Q: What does r²SCAN+rVV10 give for the reaction O-WCl4* + H2O → O-WCl3(OH)* + HCl (co-reactant's ligand exchange; following O-H* + WCl5 → O-WCl4* + HCl; the grafted W is bonded to one O and one OH of the surface) on OH-terminated amorphous InGaZnO4 (6.9 OH/nm²) (1.16 nm² slab cell) (remark: this method missed its lab check on barriers; a higher saddle may lie on the way; a lower path may exist; one patch of a glass that a learned potential made; the barrier may be largely the molecule's release from another site; the reference surface relaxed to a lower form; the starting fragment isn't quite the equation's)?
A: The energy barrier measured from the adsorbed state is 1.33 eV, the transition state energy with respect to the isolated reactants is 0.24 eV and the reverse barrier relative to an intermediate state is 0.26 eV.

Task: estimate the r²SCAN+rVV10 result for the reaction O-H* + (O)2Ta(NMe2)3* → (O)3Ta(NMe2)2* + HNMe2 (later ligand exchange; following O-H* + Ta(NMe2)5 → O-Ta(NMe2)4* + HNMe2 and then O-H* + O-Ta(NMe2)4* → (O)2Ta(NMe2)3* + HNMe2; the grafted Ta is bonded to two O and one OH of the surface) on (0001) surface of α-Al2O3, hydroxylated with 15.3 bridging OH per nm² (periodic cell with a 1.37 nm² cross section) (remark: this method missed its lab check on barriers).
Answer: energy barrier 0.40 eV and activation barrier for the reverse reaction, starting from the adsorbed products 0.00 eV

Task: estimate the r²SCAN+rVV10 result for the reaction O-H* + Mg(EtCp)2 → O-Mg(EtCp)* + EtCpH (first ligand exchange) on hydroxylated α-cristobalite SiO2(101) (single silanols, 4.9 OH/nm²) (periodic cell with a 1.63 nm² cross section) (remark: this method missed its lab check on barriers).
Answer: reaction barrier with respect to the adsorbed initial state 0.23 eV, ETS relative to the separated reactants -0.70 eV and activation barrier for the reverse reaction, starting from the adsorbed products 0.73 eV

Task: estimate the HSE06-D3(BJ)//r²SCAN+rVV10 with a ωB97M-V cluster correction result for the etch step (*Ge)2Ge(OH)2 + HF(g) → (*Ge)GeF(OH)2 + *GeH (HF breaking the Ge-Ge back bond; once the site has reacted with 1 H2O) on Ge(111), with one H on each top Ge atom (1.25 nm² cell) (remark: r2SCAN+rVV10 missed its lab check on barriers; a higher saddle may lie on the way).
Answer: activation energy Ea with respect to the adsorbed reactant state 1.99 eV, barrier height relative to the separated reactants 1.43 eV and reverse barrier 1.57 eV

Q: What does RPBE//r²SCAN+rVV10 give for the etch step *W + *OH + HF(g) → *W-F + H2O(g) (HF turning OH into H2O; once the site has reacted with 1 HF) on m-WO3(001), clean surface (lateral cell area of 1.08 nm²) (remark: not checked against measurements; the barrier may be largely the molecule's release from another site)?
A: The energy barrier from the adsorbed state is 0.09 eV, the TS energy relative to separated reactants is -0.06 eV and the reverse activation barrier relative to the adsorbed products is 0.04 eV.

Task: estimate the rev-vdW-DF2//r²SCAN+rVV10 result for the etch step H2O2(g) → H2O (near the surface, with no covalent bond to it) + O (on the site's neighbour Si and a further C), with the surface's Si-C parted (the first reaction of H2O2 near the C-Si back bond of (*Si)3CH) on H-terminated 4H-SiC(000-1) (one H per surface C atom) (periodic slab with a lateral area of 0.98 nm²) (remark: r2SCAN+rVV10 missed its lab check on barriers; a structure isn't fully relaxed; another bond may react more easily; on the hexagonally stacked one of this polytype's two terraces).
Answer: activation energy Ea with respect to the adsorbed reactant state 1.50 eV, barrier height relative to the separated reactants 1.29 eV, reverse barrier 3.30 eV and overall forward barrier (maximum energy rise between any two states in reaction order) 1.50 eV

Q: What does rev-vdW-DF2//r²SCAN+rVV10 give for the etch step (*Ge)(*GeF)(*Si)SiF → (*Ge)(*Si)SiF2 + *Ge (F moving from its neighbour; once the site has reacted with 1 F2) on clean Si0.5Ge0.5(100) p(2×2) with asymmetric dimers (periodic slab with a lateral area of 1.22 nm²) (remark: r2SCAN+rVV10 missed its lab check on barriers; one random arrangement of the alloy)?
A: The activation barrier is 0.96 eV and the reverse barrier is 0.97 eV.

Task: estimate the r²SCAN+rVV10 result for the reaction Al(CH3)3(g) + NH2* → NH(Al(CH3)2)* + CH4(g) (exchange with a surface group; the two bonds swap partners) at a surface In atom on otherwise bare InN(10-10) (adjacent N-H group, surface supercell of 1.61 nm²) (remark: not checked against measurements; the surface rearranged as it relaxed).
Answer: energy barrier measured from the adsorbed state 1.55 eV, transition state energy with respect to the isolated reactants -1.26 eV and Ea,rev (from adsorbed products) 1.59 eV

Task: estimate the rev-vdW-DF2 on r²SCAN+rVV10 geometries result for the reaction Si-C + H2S → Si-SH + H-C of one molecule with one Si-C bond in Si40C44H60 model of a-SiC:H at 42 at% H (reaction at the bond whose TS lies lowest of those examined) (remark: barely checked against measurements; the glass is a bond-switching model; probably about 0.2 eV too low, to judge by coupled cluster on molecules).
Answer: ΔE‡ relative to the molecule's lowest minimum beside the bond 1.00 eV

Task: estimate the r²SCAN+rVV10 result for the reaction N-H* + N-InMe2* → (N)2InMe* + CH4 (later ligand exchange; following N-H* + InMe3 → N-InMe2* + CH4; the grafted In is bonded to one N and two NH2 of the surface) on β-Si3N4(0001) terminated with 6.0 NH2 and 6.0 NH groups per nm² (periodic cell with a 1.50 nm² cross section) (remark: this method missed its lab check on barriers).
Answer: energy barrier 1.27 eV and activation barrier for the reverse reaction, starting from the adsorbed products 1.62 eV

Q: What does RPBE//r²SCAN+rVV10 give for the reaction BCl3 → BCl2* + Cl* (dissociative adsorption) on clean Ta(110) (1.23 nm² slab cell) (remark: r2SCAN+rVV10 missed its lab check on barriers)?
A: The energy barrier measured from the adsorbed state is 0.12 eV, the transition state energy with respect to the isolated reactants is -1.04 eV and the reverse barrier is 1.25 eV.

Q: What does PBE0-D3(BJ) on r²SCAN+rVV10 geometries give for the reaction Si-H + HBr → Si-Br + H2 of one molecule with one Si-H bond in hydrogenated amorphous Si network (H12Si108) in which 10% of the atoms are H (at a 1.5 Å bond chosen as representative, where the Si under attack has one H neighbor at 1.50 Å and three Si at 2.38, 2.39 and 2.41 Å, and the leaving H is bound to 1 Si) (remark: barely checked against measurements; a learned potential made the glass; probably about 0.2 eV too low, to judge by coupled cluster on molecules)?
A: The ΔE‡ relative to the molecule's lowest minimum beside the bond is 0.18 eV.

Q: What does HSE06-D3(BJ)//r²SCAN+rVV10 give for the reaction Si-H* + Ta(NtBu)(NEt2)3 → Si-Ta(NtBu)(NEt2)2* + HNEt2 (ligand exchange on a hydrogen-ended surface) on Si(100)-(2×1):H (one H per dimer atom) (periodic cell with a 1.18 nm² cross section) (remark: not checked against measurements; crowded by its periodic images)?
A: The reaction barrier with respect to the adsorbed initial state is 0.74 eV, the ETS relative to the separated reactants is -0.39 eV and the activation barrier for the reverse reaction, starting from the adsorbed products is 0.40 eV.

Task: estimate the RPBE//r²SCAN+rVV10 result for the ligand transfer F* + SiH2Cl2 → Cl* + SiH2FCl, which hands Cl to a top Li atom (originally bonded to 5 F) on LiF(100) facet (lateral cell area of 1.18 nm²) (remark: r2SCAN+rVV10 missed its lab check on barriers; a higher saddle may lie on the way; a lower path may exist; the saddle may be that of another motion).
Answer: energy barrier from the adsorbed state 1.08 eV, TS energy relative to separated reactants 1.28 eV, reverse activation barrier relative to the adsorbed products 1.04 eV and overall energy barrier, desorption included (largest energy rise from any state to any later state) 1.28 eV

Task: estimate the RPBE//r²SCAN+rVV10 result for the reaction Si2H6(g) → SiH3* + SiH3* (dissociative adsorption; SiH3 goes to the In atom and SiH3 to the P atom) at two top atoms that face each other across a trough (bare In and bare P) on clean (110)-oriented InP surface (periodic cell with a 1.47 nm² cross section) (remark: r2SCAN+rVV10 missed its lab check on barriers).
Answer: reaction barrier with respect to the adsorbed initial state 0.93 eV, ETS relative to the separated reactants 1.13 eV, reverse barrier 0.95 eV and overall barrier Eb (biggest climb from any state to a downstream state in the energy diagram) 1.13 eV

Q: What does r²SCAN+rVV10 give for the ligand transfer O* + SOBr2 → O-SOBr* + Br*, which hands Br to a top Mg atom (originally bonded to 5 O) on bare MgO(100) (1.41 nm² cell) (remark: not checked against measurements; the ligand ends on another atom)?
A: The energy barrier from the adsorbed state is 0.62 eV, the TS energy relative to separated reactants is -0.65 eV and the reverse barrier (from the adsorbed state) is 1.17 eV.

Task: estimate the HSE06-D3(BJ)//r²SCAN+rVV10 result for the reaction O-H* + Ti(NMe2)4 → O-Ti(NMe2)3* + HNMe2 (first ligand exchange) on OH-covered bixbyite Y2O3(111), bridging OH site density 3.1 per nm² (1.94 nm² slab cell) (remark: r2SCAN+rVV10 missed its lab check on barriers; a higher saddle may lie on the way; other bonds change too).
Answer: energy barrier measured from the adsorbed state 1.19 eV and overall activation energy, largest rise from any state to a later one, with desorption included 1.19 eV